Calculated properties

Q: What does optB88-vdW//rev-vdW-DF2 give for RhF6 adsorbed on RhSi(011) (MnP type, b < a < c setting) with Si termination (remark: the same calculation in rev-vdW-DF2 missed its lab check)?
A: The adsorbate binding energy (negative = attractive) is -6.59 eV and the ΔE_f (vs. Rh(s), HF(g), H2(g)) is 0.35 eV.

Task: estimate the ωB97M-V//ωB97X-D3(BJ) result for the gas-phase abstraction Ir(acac)(CO)2 + Cl → Ir(CH3C(O)CHC(CH2)O)(CO)2 + HCl (acac: acetylacetonate).
Answer: ratio of the Eckart tunneling-corrected to the uncorrected rate constant for the highest TS at 100 °C 1, ratio of the Eckart tunneling-corrected to the uncorrected rate constant for the highest TS at 200 °C 1, ratio of the Eckart tunneling-corrected to the uncorrected rate constant for the highest TS at 300 °C 1 and ratio of the Eckart tunneling-corrected to the uncorrected rate constant for the highest TS at 400 °C 1

Task: estimate the r²SCAN + Boltzmann transport with a constant mean free path result for ZrW2 in Fd-3m, #227 (r2SCAN structure) (remark: this method missed its lab check; the mean Hall coefficient's sign depends on the scattering that is assumed; the bands' parts of the mean Hall coefficient nearly cancel, so unequal scattering could change even its sign).
Answer: initial slope dρ_H/dB of the ordinary Hall resistivity at 295 K (negative if electron-like) -1.43 ×10⁻¹⁰ m³/C

Task: estimate the DFT-LDA result for polar orthorhombic (Pca21) Hf0.5Zr0.5O2 with Sc on 6.25% of the cation sites and compensating vacancies on 1.56% of the O sites (clamped to the polar phase's (001) plane at 0% biaxial strain, in its own lowest orientation, one quasi-random Hf15Zr15Sc2O63 cell) (remark: not checked against measurements).
Answer: relative energy with respect to the ferroelectric Pca2_1 film 0.0 meV per formula unit

Task: estimate the r²SCAN result for a Zn atom (bonded to 4 O at 1.93 to 2.00 Å) in a-Ga-Zn-O (cation ratio Ga:Zn = 2:1) (defect-free, quenched sample 1) (remark: such values missed their lab check; a learned potential made the glass).
Answer: C_Q(⁶⁷Zn) -10.0 MHz and asymmetry parameter η of the electric field gradient tensor 0.36

Q: What does HSE06 on r²SCAN geometries give for an O atom (neighbours Ga at 1.88 Å (which has 4 O), Ga at 1.89 Å (4 O), Ga at 2.09 Å (4 O); 2.35 Å from the defect) at an O vacancy holding one H (charge 0; as H on metal; the missing O was bonded to 3 Ga; nearest metals Ga at 1.8 Å, Ga at 1.8 Å, Ga at 2.5 Å, Ga at 3.1 Å and Ga at 3.4 Å) in amorphous Ga2O3 (a-Ga2O3) (remark: not checked against measurements; a learned potential made the glass; this form is never the stable one in HSE06)?
A: The isotropic ¹⁷O hyperfine constant a_iso is -83.0 MHz, the ¹⁷O HFC tensor principal value of least magnitude is -73.0 MHz, the principal ¹⁷O HFCC (middle in magnitude) is -74.0 MHz and the principal value of A(¹⁷O) with the largest magnitude is -102 MHz.

Task: estimate the r²SCAN-D4//ωB97X-D3(BJ) result for gaseous RuF(CO)2 (name: dicarbonylfluororuthenium) (remark: not checked against measurements).
Answer: IP_vert 9.85 eV, vertical electron affinity 2.30 eV, adiabatic EA 2.54 eV and VDE of the anion 2.66 eV

Task: estimate the r²SCAN result for H at an interstitial site in tantalum disilicide (TaSi2) in P6222, #180.
Answer: relaxation volume V_rel calculated with a supercell of 243 lattice sites 2.5 Å3, nearest defect atom–Si distance 1.86 angstrom and Bader charge of the H defect atom -0.62 e